When the 193Ir Mössbauer parameters of La2Ir5Ga2 (space group R-3m, no. 166) is calculated with DFT (r2SCAN), the site-averaged isomer shift δIS (rel. to Ir metal) is 0.40 mm/s.
We ran DFT (r2SCAN) on the 193Ir Mössbauer parameters of MgNb4Ir5 (space group P4/mmm, no. 123) and found that its site-averaged isomer shift δIS (rel. to Ir metal) is 1.00 mm/s.
We ran DFT (r2SCAN) on the 193Ir Mössbauer parameters of Mo2Rh3Ir3 (space group Amm2, no. 38) and found that its site-averaged isomer shift δIS (rel. to Ir metal) is 0.81 mm/s.
We ran DFT (r2SCAN) on the 193Ir Mössbauer parameters of Y2Ir3Al9 (space group Cmcm, no. 63) and found that its site-averaged isomer shift δIS (rel. to Ir metal) is 0.41 mm/s.
When the 193Ir Mössbauer spectrum of La2MgIr4As3 (space group P-4m2) is calculated with DFT (r2SCAN), the site-averaged isomer shift δIS (rel. to Ir metal) is -0.31 mm/s.
We ran DFT (r2SCAN) on the 193Ir Mössbauer parameters of MnIr3 (space group Pmmn, no. 59) and found that its site-averaged isomer shift δIS (rel. to Ir metal) is 0.34 mm/s.
When the 193Ir Mössbauer parameters of V2CoIr5 (space group Pbam, no. 55) is calculated with DFT (r2SCAN), the site-averaged isomer shift δIS (rel. to Ir metal) is 0.87 mm/s.
We ran DFT (r2SCAN) on the 193Ir Mössbauer spectrum of NbMnIr6 (space group P-6m2) and found that its site-averaged isomer shift δIS (rel. to Ir metal) is 0.47 mm/s.
We ran DFT (r2SCAN) on the 193Ir Mössbauer parameters of MnIr6Ga5 (space group Immm, no. 71) and found that its site-averaged isomer shift δIS (rel. to Ir metal) is -1.13 mm/s.
When the 193Ir Mössbauer spectrum of Sr2Ir3ZnGe4 (space group P-4m2) is calculated with DFT (r2SCAN), the site-averaged isomer shift δIS (rel. to Ir metal) is 0.49 mm/s.
We ran DFT (r2SCAN) on the 193Ir Mössbauer parameters of VCr5Ir6 (space group Immm, no. 71) and found that its site-averaged isomer shift δIS (rel. to Ir metal) is 1.16 mm/s.
When the 193Ir Mössbauer parameters of Ti2Ir5ZnB2 (space group P4/mbm, no. 127) is calculated with DFT (r2SCAN), the site-averaged isomer shift δIS (rel. to Ir metal) is -0.11 mm/s.
We ran DFT (r2SCAN) on the 193Ir Mössbauer parameters of TmIrSn (space group P-62m, no. 189) and found that its site-averaged isomer shift δIS (rel. to Ir metal) is 0.69 mm/s.
We ran DFT (r2SCAN) on the 193Ir Mössbauer parameters of Ti4FeIr3 (space group I4/mmm, no. 139) and found that its site-averaged isomer shift δIS (rel. to Ir metal) is 1.67 mm/s.
When the 193Ir Mössbauer parameters of La6Ir3Pt (space group P21/m, no. 11) is calculated with DFT (r2SCAN), the site-averaged isomer shift δIS (rel. to Ir metal) is 3.51 mm/s.
We ran DFT (r2SCAN) on the 193Ir Mössbauer parameters of FeCoIr4 (space group Cmc21, no. 36) and found that its site-averaged isomer shift δIS (rel. to Ir metal) is 0.35 mm/s.